- Ca7Mg4CdO12 in P3m1: PBE0 volume per atom 12.2 Å³/atom
- Hf3O32Sr24Tc in #221: DFT (r2SCAN) volume per atom 17.2 Å³/atom
- LaSbSc in #139: DFT (r2SCAN) volume per atom 29.0 Å³/atom
- Ti3SnC2 MAX phase in P63/mmc: DFT (r2SCAN) volume per atom 13.3 Å³/atom